When CrIr6Mn [P4/mmm] is calculated with r²SCAN, the magnitude of the Cr spin magnetic moment with spin-orbit coupling is 2.15 Bohr magnetons, the magnitude of the Mn spin magnetic moment with spin-orbit coupling is 3.40 Bohr magnetons, the magnitude of the Ir spin magnetic moment with spin-orbit coupling is 0.25 Bohr magnetons and the net spin moment μS from a spin-orbit calculation is 3.92 μB per formula unit.